formula; space group; case; theory; remark; result
rhombohedral ordered Sn0.1875Ge0.4375Si0.375; R3m; -; DFT-HSE06; -; computed gap between filled and empty levels 0.086 eV
beta-As2Te3; R-3m; Si substituting for As, 1 in 14; r²SCAN+D4; -; computed gap between filled and empty levels 0.000 eV
monoclinic Hf3PtSe8; C2/m; neutral point defect H_{i}, 36-atom simulation cell; SOGGA; -; computed gap between filled and empty levels 0.000 eV
rhombohedral Nb2CuAl3; R-3m; neutral point defect V_{Al}, 24-atom simulation cell; DFT-HSE06; -; computed gap between filled and empty levels 0.000 eV
monoclinic V5S8; C2/m; point defect Te_{S} (site 2 of 3), 1 out of 16; r²SCAN+D3(BJ)-ATM; -; computed gap between filled and empty levels 0.161 eV
tetragonal Cu6MnWSe8; P-4m2; neutral point defect Se_{Cu} (site 2 of 3), 32-atom simulation cell; DFT-PBEsol; -; computed gap between filled and empty levels 0.000 eV
3R-AgInO2; -; point defect W_{Ag}, 1 out of 7; AM05; doubtful: the moment doesn't fit the electron count, so bands are partly filled on this k-mesh; computed gap between filled and empty levels 0.000 eV
trigonal SrCaSi; P31m; point defect Ga_{Si} (next to 6 Ca and 3 Sr), 1 out of 9; DFT-HSE06; doubtful; computed gap between filled and empty levels 0.123 eV
triclinic BiBr; P-1; point defect Ge_{Bi} (site 3 of 4), 1 out of 16; HSE06+D3(BJ); doubtful: the moment doesn't fit the electron count, so bands are partly filled on this k-mesh; "computed gap between filled and empty levels 0.000 eV; net spin moment of the cell 0.500 μB; largest spin moment on one atom 0.159 μB"
tetragonal Cs2AuMnBr6; I4/mmm; neutral point defect Au_{Cs}, 30-atom simulation cell; DFT (LDA); -; computed gap between filled and empty levels 0.105 eV
β-SeO2; -; substitutional vanadium on the selenium site (site 2 of 2), 1 out of 8; DFT (LDA); -; computed gap between filled and empty levels 0.859 eV
tetragonal ZrSe2; P4/nmm; point defect As_{Se} (8-fold site), 1 out of 16; DFT-HSE06; -; computed gap between filled and empty levels 0.000 eV
NbOBr2; -; V substituting for Nb in a sheet, 1 in 8; DFT-PBEsol; -; computed gap between filled and empty levels 0.774 eV
reidite (ZrSiO4); -; point defect Ru_{Zr}, 1 out of 4; DSH; -; "computed gap between filled and empty levels 3.798 eV; net spin moment of the cell 2 μB; largest spin moment on one atom 1.502 μB"
delafossite LaCuO2; -; point defect Ge_{Cu}, 1 out of 8; DFT-PBEsol; -; computed gap between filled and empty levels 0.159 eV
orthorhombic PbSn2Te3; Immm; neutral point defect V_{Te} (site 1 of 2), 30-atom simulation cell; rSCAN; -; computed gap between filled and empty levels 0.000 eV
AgGa2AsSe2; I-4m2; -; DFT (LDA); -; computed gap between filled and empty levels 0.000 eV
In2GaSb3; P3m1; Hg substituting for Ga (site 1 of 2), 1 in 8; vdW-DF-cx; -; computed gap between filled and empty levels 0.000 eV
monoclinic Sn2Ge3SSe4; Cm; -; TM; -; computed gap between filled and empty levels 0.170 eV
orthorhombic Pb3CdSeTe3; Pmmm; point defect Ga_{Cd}, 1 out of 4; DFT-HSE06; -; computed gap between filled and empty levels 0.000 eV
tetragonal InAlPAs; P-4m2; neutral point defect Al_{As}, 32-atom simulation cell; DFT (LDA); -; computed gap between filled and empty levels 0.000 eV
stannite Cu2ZnGeTe4; -; -; DFT-HSE06; -; computed gap between filled and empty levels 0.532 eV
W2STe3; P-3m1; Mo substituting for W (next to 6 Te), 1 in 12; DFT-PBEsol; -; computed gap between filled and empty levels 0.000 eV
monoclinic PbCd2Se3; C2/c; neutral point defect V_{Se} (site 2 of 2), 36-atom simulation cell; DFT-PBEsol; -; computed gap between filled and empty levels 0.000 eV
stannite-type Cu2CdGeTe4; -; point defect Rh_{Cd}, 1 out of 4; DFT-HSE06; -; computed gap between filled and empty levels 0.000 eV
hexagonal CrSi2; -; point defect Pb_{Si}, 1 out of 18; DFT (LDA); -; computed gap between filled and empty levels 0.180 eV
LaPd6In; P4/mmm; -; SOGGA11; -; computed gap between filled and empty levels 0.000 eV
orthorhombic K3HWOS4; Pmn21; point defect I_{S} (site 2 of 3), 1 out of 16; PBE0; -; "computed gap between filled and empty levels 2.280 eV; net spin moment of the cell 1 μB; largest spin moment on one atom 0.307 μB"
monoclinic PbSn5Te6; C2/m; point defect Sb_{Te} (site 1 of 2), 1 out of 18; DFT-HSE06; -; computed gap between filled and empty levels 0.000 eV
monoclinic In4NP2As; Pm; -; DFT-HSE06; -; computed gap between filled and empty levels 0.087 eV
vysotskite (PdS); P42/m; point defect Cd_{Pd} (site 2 of 3), 1 out of 16; r²SCAN+rVV10; -; computed gap between filled and empty levels 0.151 eV
In3Ga3As2Sb4; P3m1; Cd substituting for In (site 1 of 3), 1 in 9; DFT-HSE06; -; computed gap between filled and empty levels 0.000 eV